Computed values

When Rh₂ZnIn₂ (Immm) is calculated with r²SCAN, the Rh 4d electron count per atom (filled states) is 8.6, the DOS-weighted average of E − EF over occupied Rh 4d states is -2.31 eV, the Zn 3d electron count per atom (filled states) is 10, the DOS-weighted average of E − EF over occupied Zn 3d states is -7.27 eV, the In 5s electron count per atom (filled states) is 1.1 and the DOS-weighted average of E − EF over occupied In 5s states is -5.97 eV.
We ran r2SCAN+rVV10 on C₁₇H₁₃NO₄ (P2₁) and found that its C 2p electron count per atom (filled states) is 2.7, its DOS-weighted average of E − E_VBM over occupied C 2p states is -4.67 eV, its H 1s electron count per atom (filled states) is 0.7, its DOS-weighted average of E − E_VBM over occupied H 1s states is -5.77 eV, its O 2p electron count per atom (filled states) is 4.7 and its DOS-weighted average of E − E_VBM over occupied O 2p states is -3.03 eV.
When NaBaNpBr₆ (P3̄1c) is calculated with r2SCAN+U, the Ba 5p electron count per atom (filled states) is 6.0, the DOS-weighted average of E − E_VBM over occupied Ba 5p states is -12.65 eV, the Np 6d electron count per atom (filled states) is 1.7, the Np 5f electron count per atom (filled states) is 4.2, the DOS-weighted average of E − E_VBM over occupied Np 5f states is -0.34 eV and the Br 4p electron count per atom (filled states) is 5.6.
We ran r²SCAN on ordered K₀.₅Na₀.₅PbF₃ (P2₁/c) and found that its F 2p electron count per atom (filled states) is 5.7 and its DOS-weighted average of E − E_VBM over occupied F 2p states is -2.77 eV.